Calculations on cubic TiCaO3 with PBEsol yield an effective mass of electrons of 0.53 m₀.
With PBEsol, we obtain for B3NP2 (space group P3m1, No. 156) (+1.5% uniaxial strain along [11-20], other dimensions held) an effective mass of electrons of 0.29 m₀.